DFT results

Calculations on crystalline InGaZnO₄ (R3m) at a substitutional Ta doping level of 1.4×10²¹/cm³ (Zn-site fraction 11.1%) (Ga/Zn layer-ordered crystal, periodic neutral dopants on Cs sites, pristine r2SCAN cell, no SOC) with r2SCAN (remark: not checked against measurements; another form is close in energy, and other methods may prefer it) yield a Ta character of the CBM of 0.9 % and a conduction band edge spin splitting (minority minus majority) of 0.027 eV.